DFT results

* nonpolar orthorhombic Pbcn polymorph of HfO<sub>2</sub> at cation fractions of 3.12% Mg and 6.25% Nb, zero stress, one Hf<sub>29</sub>Nb<sub>2</sub>MgO<sub>64</sub> special quasirandom structure (SQS): r2SCAN meta-GGA (remark: not checked against measurements) pseudocubic short-axis length 4.891 angstrom, intermediate pseudocubic lattice parameter 5.208 angstrom, longest pseudocubic lattice constant 5.734 angstrom
* m-ZrO<sub>2</sub>, Sr-N pair (Sr<sub>Zr</sub>–N<sub>O</sub>), charge +2, spin 1/2, on the O site with 3 Zr at a mean 2.09 Å, about C1 symmetry, nucleus: Zr with 7 O at 2.01 to 2.35 Å, 3.15 Å from the atom with the most spin: DD-PBE0 on HSE06 geometries ⁹¹Zr nuclear quadrupole coupling constant (NQCC) -38.5 MHz, N↑ − N↓ in the atom's Voronoi cell 0.010 electrons